| Crystal | Space group | System | Method | Remark | Result |
|---|---|---|---|---|---|
| fluorite-type Al2Cu | #225 | neutral V_Al, 24-atom host supercell | vdW-DF-C09 | - | N(E) within ~0.4 eV of EF 0.334 states/eV per atom |
| (100)-oriented ordered Cd0.5Zn0.5Te surface | #31 | thickness t = 4.5 Å | PBE | - | computed VBM–CBM gap 2.36 eV |
| HfZrCN | #160 | Bi_Zr, Bi doping level: 25% | rev-vdW-DF2 | - | N(E) within ~0.4 eV of EF 0.210 states/eV per atom |
| 3R-MoSe2 | R3m | sheet, 2 layers | optB86b-vdW | doubtful | VBM depth below vacuum 5.15 eV |
| LuGaAl2O6 | #146 | - | PBEsol | - | hole effective mass (harmonic mean over directions) 1.875 m_e |
| (001)-oriented MgAl surface | #227 | thickness t = 6.4 Å | MEAM (force field) | - | surface energy per unit area 0.72 J/m² |
| In4TeSeS2 | #156 | Bi_Se, 1-in-4 replacement | MACE-MPA-0 (machine-learned potential) | doubtful: it includes the strain energy of another functional's geometry | substitution energy E_sub 1.60 eV |
| YSc2N3 | #12 | - | RPBE | doubtful: the gap is so narrow that the bands may be crossed or inverted | computed Eg^dir 0.787 eV |
| PbSi2Ge3 | #8 | - | PBEsol | - | N(E) within ~0.4 eV of EF 0.120 states/eV per atom |
| CdS | - | (11-20) film, about 8 Å thick, with Te for the outermost S | PBEsol | - | average nearest-neighbor distance 2.560 Å; out-of-plane distance between the outermost atoms 7.316 Å; nearest-neighbour separation between a substitutional atom and the host film 2.730 Å |
| ZrTi4N5 | Immm | (001) surface, 15.1 Å film | r2SCAN | - | computed VBM–CBM gap 0.00 eV |
| Ni2Ge | #194 | Cd_Ge, Cd doping level: 25% | PBE | - | N(E) within ~0.4 eV of EF 0.658 states/eV per atom |